Simulation summary

[Al(C2H4NO2)(H2O)4]²⁺(aq), octahedral, singlet, ligand bound by 1 O on N and 1 carbonyl O, protonated at amide N; ligand, in any protonation state: acetohydroxamate; ωB97M-V/SMD//B3LYP-D4 with no outer waters; Wiberg bond order from Al to the ligand's O on N: 0.48; Wiberg bond order from Al to the ligand's carbonyl O: 0.41; smallest Al–O(water) Wiberg bond index (WBI): 0.35; max Wiberg BO for Al–aqua bonds: 0.36